With DFT (r2SCAN), we obtain for orthorhombic intermetallic SrRhIn2Al2 in No. 51 a volume of 22 Å³ per atom.

Calculations on orthorhombic La6GeS4 in No. 63 with r2SCAN+rVV10 yield a volume of 27 Å³ per atom.

Calculations on monoclinic intermetallic Ca8RhAu2 in No. 12 with DFT (r2SCAN) yield a formation energy of -0.4 eV per atom.

With r2SCAN+rVV10, we obtain for orthorhombic barium strontium tin selenide BaSr2SnSe4 in No. 74 a hole mass (along b) of 0.68 m_e, a hole mass (along a) of 1.4 m_e and a hole mass (along c) of 4.2 m_e.

Calculations on triclinic C12H16ClCuN4O5 in No. 2 with r2SCAN+rVV10 yield a volume of 10 Å³ per atom.

Calculations on Ca2Co in C2/m with r2SCAN+rVV10 yield a bulk modulus of 20 GPa.

With DFT (r2SCAN), we obtain for Ta2Ru3Ge in P4/mmm a mean Bader charge (Ta) of 1.22 e, a mean Bader charge (Ru) of -0.91 e and a mean Bader charge (Ge) of 0.28 e.

Calculations on monoclinic cesium indium bromide CsIn5Br6 in No. 12 with r2SCAN+rVV10 shifted to the HSE06 gap yield a refractive index at long wavelengths of 2.28, an electronic permittivity of 5.18, a refractive index at 589 nm of 2.50, a birefringence at long wavelengths of 0.022, a birefringence at 589 nm of 0.019 and an onset of direct absorption at 1 per μm of 2.37 eV.